First-principles data

crystal; system; theory; remark; log10 of the Pt(111)/SiO2 uptake rate ratio at 150 °C
bare Pt(111) versus amorphous SiO2 with 4.1 OH per nm²; "initial uptake of HfCl4 after the inhibitor acetylacetone (enol) (100 Pa; a layer with a one-molecule gap in each cell wherever it stays), precursor at 10 Pa"; transition-state theory on rev-vdW-DF2//r²SCAN+rVV10 (no better than guessing on published processes); "this method missed its lab check on sticking probabilities; first steps on ideal surfaces, not a film's selectivity; one patch of a glass that a learned potential made; the slab has a lower form; this approach missed its lab check on selectivity; uptake on Pt(111) may be too high"; 0.1